Computed values

1. quartz (SiO<sub>2</sub>) (P3<sub>2</sub>21, #154), Cu<sub>i</sub>, charge +2, spin 1/2, about C1 symmetry, nucleus: O with 2 Si at 1.68 to 1.69 Å and 1 Cu at 1.89 Å, 1.89 Å from the atom with the most spin, mean of 2 alike: HSE spin-up minus spin-down p occupation in the atom's PAW sphere 0.044 electrons
2. monoclinic HfO<sub>2</sub> (P2<sub>1</sub>/c, #14), Mg<sub>Hf</sub>, charge -1, spin 1/2, about C1 symmetry, nucleus: O with 2 Hf at 2.16 to 2.23 Å and 1 Mg at 2.17 Å, with the most spin: HSE (remark: this charge is never the stable one) spin-up minus spin-down p occupation in the atom's PAW sphere 0.684 electrons